Simulation summary

[PET-OMat-S (machine-learned potential)] RbAgSnCl₆ [P312, no. 149]: average volume per atom = 33.4 Å³ per atom
[MACE-MPA-0 (machine-learned potential)] Li₂AcAlTeSe₂S [P1, no. 1]: average volume per atom = 24.9 Å³ per atom
[MACE-MPA-0 (machine-learned potential)] CsAgLi₂Sn₂S₄ [Cm, no. 8]: average volume per atom = 32.6 Å³ per atom
[DFT (LDA)] In₃Al₃NP₅ [P3m1, no. 156], at 3 gigapascals: average volume per atom = 20.0 Å³ per atom